compound  space group  theory  result
NiPtRhSc  Pmmm, #47  DFT-r2SCAN  n(Pt 5d) per atom summed over filled states 9.0; E_F-referenced center of mass of the occupied Pt 5d partial DOS -3.55 eV
NiO11P4  P-1, #2  r²SCAN+U  n(Ni 3d) per atom summed over filled states 8.1; centre of gravity of the occupied Ni 3d states with respect to the top of the valence band -1.85 eV; n(P 3p) per atom summed over filled states 1.1; centre of gravity of the occupied P 3p states with respect to the top of the valence band -6.51 eV; n(O 2p) per atom summed over filled states 4.9; centre of gravity of the occupied O 2p states with respect to the top of the valence band -3.68 eV
Ni5PTi  P4/mmm, #123  DFT-r2SCAN  n(Ti 3d) per atom summed over filled states 2.9; E_F-referenced center of mass of the occupied Ti 3d partial DOS -3.12 eV; n(Ni 3d) per atom summed over filled states 8.8; E_F-referenced center of mass of the occupied Ni 3d partial DOS -2.64 eV; n(P 3p) per atom summed over filled states 3.9; E_F-referenced center of mass of the occupied P 3p partial DOS -5.96 eV
Na4In3AlS8  R-3m  DFT-r2SCAN  n(In 5s) per atom summed over filled states 0.9; centre of gravity of the occupied In 5s states with respect to the top of the valence band -5.61 eV; n(In 5p) per atom summed over filled states 1.6; n(Al 3p) per atom summed over filled states 1.6; n(S 3p) per atom summed over filled states 4.9; centre of gravity of the occupied S 3p states with respect to the top of the valence band -1.79 eV
Au2Ca8Ir  Cm, #8  DFT-r2SCAN  n(Ir 5d) per atom summed over filled states 8.9; E_F-referenced center of mass of the occupied Ir 5d partial DOS -2.12 eV; n(Au 5d) per atom summed over filled states 9.8; E_F-referenced center of mass of the occupied Au 5d partial DOS -4.82 eV
Pt5Ti3  Ibam, #72  DFT-r2SCAN  n(Ti 3d) per atom summed over filled states 2.8; E_F-referenced center of mass of the occupied Ti 3d partial DOS -2.68 eV; n(Pt 5d) per atom summed over filled states 8.9; E_F-referenced center of mass of the occupied Pt 5d partial DOS -3.94 eV
La5PdTe2  Pbam, #55  r²SCAN+rVV10  n(Te 5s) per atom summed over filled states 1.6; E_F-referenced center of mass of the occupied Te 5s partial DOS -12.27 eV; n(Te 5p) per atom summed over filled states 4.3; E_F-referenced center of mass of the occupied Te 5p partial DOS -4.12 eV
Y6Se2S3  R-3m  DFT-r2SCAN  n(Y 4d) per atom summed over filled states 2.1; n(Se 4p) per atom summed over filled states 4.6; E_F-referenced center of mass of the occupied Se 4p partial DOS -4.95 eV; n(S 3p) per atom summed over filled states 4.6; E_F-referenced center of mass of the occupied S 3p partial DOS -5.63 eV
Cs7P4Ta  Pmn21, #31  r²SCAN+rVV10  n(Cs 5p) per atom summed over filled states 5.9; centre of gravity of the occupied Cs 5p states with respect to the top of the valence band -9.88 eV; n(Ta 5d) per atom summed over filled states 3.8; n(P 3p) per atom summed over filled states 4.5; centre of gravity of the occupied P 3p states with respect to the top of the valence band -1.20 eV
Ga6Sc5Zr  Cmmm, #65  DFT-r2SCAN  n(Sc 3d) per atom summed over filled states 1.9; E_F-referenced center of mass of the occupied Sc 3d partial DOS -2.12 eV; n(Zr 4d) per atom summed over filled states 3.2; E_F-referenced center of mass of the occupied Zr 4d partial DOS -2.22 eV; n(Ga 4s) per atom summed over filled states 1.2; E_F-referenced center of mass of the occupied Ga 4s partial DOS -6.94 eV
AlCu3  I4/mmm, #139  DFT-r2SCAN  n(Cu 3d) per atom summed over filled states 9.7; E_F-referenced center of mass of the occupied Cu 3d partial DOS -3.49 eV; n(Al 3p) per atom summed over filled states 2.8; E_F-referenced center of mass of the occupied Al 3p partial DOS -4.08 eV
AuNb5Pd4  P4/mmm, #123  DFT-r2SCAN  n(Nb 4d) per atom summed over filled states 4.2; E_F-referenced center of mass of the occupied Nb 4d partial DOS -2.19 eV; n(Pd 4d) per atom summed over filled states 9.1; E_F-referenced center of mass of the occupied Pd 4d partial DOS -3.71 eV; n(Au 5d) per atom summed over filled states 9.5; E_F-referenced center of mass of the occupied Au 5d partial DOS -5.42 eV
O3RhYb  Cmcm, #63  DFT-r2SCAN  n(O 2p) per atom summed over filled states 4.9; E_F-referenced center of mass of the occupied O 2p partial DOS -4.14 eV
Ti5Ge2Si2  Cmce  DFT-r2SCAN  n(Si 3p) per atom summed over filled states 3.1; E_F-referenced center of mass of the occupied Si 3p partial DOS -3.33 eV
GaLa4OSn  Cmcm, #63  DFT-r2SCAN  n(La 5d) per atom summed over filled states 1.9; E_F-referenced center of mass of the occupied La 5d partial DOS -2.05 eV; n(La 4f) per atom summed over filled states 0.2; E_F-referenced center of mass of the occupied La 4f partial DOS -2.07 eV; n(Ga 4s) per atom summed over filled states 1.2; E_F-referenced center of mass of the occupied Ga 4s partial DOS -5.78 eV
Cu5In7Y  Imm2, #44  DFT-r2SCAN  n(Y 4d) per atom summed over filled states 2.4; E_F-referenced center of mass of the occupied Y 4d partial DOS -2.36 eV; n(Cu 3d) per atom summed over filled states 9.7; E_F-referenced center of mass of the occupied Cu 3d partial DOS -3.47 eV; n(In 5s) per atom summed over filled states 1.1; E_F-referenced center of mass of the occupied In 5s partial DOS -6.12 eV
RuTaTi4  C2/m, #12  DFT-r2SCAN  n(Ti 3d) per atom summed over filled states 2.9; E_F-referenced center of mass of the occupied Ti 3d partial DOS -1.54 eV; n(Ta 5d) per atom summed over filled states 4.1; E_F-referenced center of mass of the occupied Ta 5d partial DOS -1.90 eV; n(Ru 4d) per atom summed over filled states 7.4; E_F-referenced center of mass of the occupied Ru 4d partial DOS -2.92 eV
LaCeBr5  P21/m  r²SCAN+U  n(Br 4p) per atom summed over filled states 5.3; centre of gravity of the occupied Br 4p states with respect to the top of the valence band -4.53 eV
SrCaSi2  Amm2  DFT-r2SCAN  n(Si 3p) per atom summed over filled states 3.6; E_F-referenced center of mass of the occupied Si 3p partial DOS -2.69 eV
Al4Au4Y3  Immm, #71  DFT-r2SCAN  n(Y 4d) per atom summed over filled states 2.1; E_F-referenced center of mass of the occupied Y 4d partial DOS -2.50 eV; n(Au 5d) per atom summed over filled states 9.5; E_F-referenced center of mass of the occupied Au 5d partial DOS -5.54 eV; n(Al 3p) per atom summed over filled states 2.4; E_F-referenced center of mass of the occupied Al 3p partial DOS -3.32 eV
Au2In4Pt  P-1, #2  DFT-r2SCAN  n(Pt 5d) per atom summed over filled states 9.1; E_F-referenced center of mass of the occupied Pt 5d partial DOS -3.34 eV; n(Au 5d) per atom summed over filled states 9.6; E_F-referenced center of mass of the occupied Au 5d partial DOS -4.90 eV; n(In 5s) per atom summed over filled states 1.3; E_F-referenced center of mass of the occupied In 5s partial DOS -5.33 eV
BaFH3Mg  Cmcm, #63  DFT-r2SCAN  n(Ba 5p) per atom summed over filled states 6.0; centre of gravity of the occupied Ba 5p states with respect to the top of the valence band -12.46 eV; n(H 1s) per atom summed over filled states 1.6; centre of gravity of the occupied H 1s states with respect to the top of the valence band -2.38 eV; n(F 2p) per atom summed over filled states 5.8; centre of gravity of the occupied F 2p states with respect to the top of the valence band -5.65 eV
TaNi6Sn  P4/mmm  DFT-r2SCAN  n(Sn 5p) per atom summed over filled states 3.1; E_F-referenced center of mass of the occupied Sn 5p partial DOS -4.78 eV
Al11Hf4Si  Pmmm, #47  DFT-r2SCAN  n(Hf 5d) per atom summed over filled states 3.6; E_F-referenced center of mass of the occupied Hf 5d partial DOS -2.78 eV; n(Al 3p) per atom summed over filled states 2.1; E_F-referenced center of mass of the occupied Al 3p partial DOS -4.10 eV; n(Si 3p) per atom summed over filled states 2.8; E_F-referenced center of mass of the occupied Si 3p partial DOS -4.38 eV